Simulation summary

gas-phase unimolecular decomposition of the MoSF₂ cation to MoSF + F⁺ / ωB97M-V//ωB97X-D3(BJ) (remark: not checked against measurements) / ΔE of dissociation at 0 K: 13.73 eV